Simulation summary

r2SCAN+rVV10 predicts that a polar orthorhombic Hf0.5Zr0.5O2(111) thin film (space group Pca2_1) with platinum (111) top and bottom electrodes shorted together (6 cation planes thick, ordered alloy, fcc Pt strained to fit the film, abrupt single-domain model, polarization counted from cubic fluorite, with Al in place of all the outermost cations and 1/2 O removed for each outermost cation at its top interface, polarized away from the top interface, at the interface that the polarization points toward) (remark: not checked against measurements; an electrode reconstructed) has an areal number density of film Zr to electrode Pt contacts of 15.5 per nm², a minimum d(Zr–Pt) across the interface (film Zr, electrode Pt) of 2.86 Å and a mean interfacial bond length between film Zr and electrode Pt of 3.32 Å.